First-principles data

With RPBE//r2SCAN+rVV10, we obtain for the reaction Sn (adatom) + Ga (top layer) → Sn (top layer) + Ga (adatom) (incorporation of an adatom) on unpassivated clean GaAs(110) surface (periodic surface cell, 1.35 nm²) (remark: not checked against measurements) an incorporation energy E_inc, negative for favourable incorporation of -0.11 eV.

With rev-vdW-DF2//r2SCAN+rVV10, we obtain for the reaction N (adatom) + Sb (top layer) → N (top layer) + Sb (adatom) (incorporation of an adatom) on clean Si(001)-2×1, with its top layer of Sb (2.36 nm² cell) (remark: not checked against measurements; includes a rearrangement of the surface) an incorporation energy E_inc, negative for favourable incorporation of -2.20 eV.